We ran DFT-r2SCAN on Mn3Co4Al in I4/mmm and found that its elastic constant (C11) is 397 GPa, its elastic constant (C12) is 68.4 GPa, its elastic constant (C13) is 145 GPa, its elastic constant (C33) is 308 GPa, its elastic constant (C44) is 166 GPa and its elastic constant (C66) is 84.5 GPa.
When Ge3F8 in P21/c is calculated with r²SCAN+rVV10, the elastic constant (C11) is 40.0 GPa, the elastic constant (C12) is 13.8 GPa, the elastic constant (C13) is 23.1 GPa, the elastic constant (C22) is 69.5 GPa, the elastic constant (C23) is 22.2 GPa and the elastic constant (C33) is 68.3 GPa.
When Li2Fe(SO4)2 in P21/c is calculated with r²SCAN+U, the elastic constant (C44) is 42.9 GPa, the elastic constant (C55) is 24.8 GPa, the elastic constant (C66) is 26.5 GPa, the elastic constant (C15) is 2.9 GPa, the elastic constant (C25) is 3.1 GPa and the elastic constant (C35) is -1.4 GPa.
When IrGa2Sn in Cmcm is calculated with DFT-r2SCAN, the elastic constant (C44) is 50.6 GPa, the elastic constant (C55) is 64.6 GPa and the elastic constant (C66) is 30.3 GPa.